Computed values

Ca3 Ga5 in Cmcm, orthorhombic by r2SCAN + spin-orbit coupling (remark: The undoped crystal's own electrons and holes change the coefficient by 10 μV/K or more up to 10²¹ per cm³ at 300 K, up to 10²¹ at 600 K and up to 10²¹ at 900 K, and the second set's often at heavier doping and lower temperature too. Those values hang on the overlap, and on giving electrons and holes the same relaxation time. r2SCAN can close a real gap. HSE06 gives these bands no gap) => Seebeck coefficient along c at zero doping and T = 300 K 14 μV/K, Seebeck coefficient along c at zero doping and T = 600 K 28 μV/K, Seebeck coefficient along c at zero doping and T = 900 K 40 μV/K
Cu2MoS4 in P-42m by r2SCAN+rVV10 and r2SCAN => frequency of the most intense IR-active phonon 458 cm^-1, band strength A of the most intense IR absorption 489 km/mol, total IR intensity 596 km/mol, maximum polar LO phonon wavenumber 471 cm^-1
Cu1 Lu1 O3 in Pnma, orthorhombic by r2SCAN => mean onsite force constant of the lutetium atoms 204 N/m, mean onsite force constant of the copper atoms 389 N/m, mean onsite force constant of the oxygen atoms 199 N/m
Al1 Mg2 N4 Ta1 in Pmn2_1, orthorhombic by r2SCAN => mean onsite force constant of the magnesium atoms 174 N/m, mean onsite force constant of the aluminum atoms 304 N/m, mean onsite force constant of the tantalum atoms 650 N/m, mean onsite force constant of the nitrogen atoms 293 N/m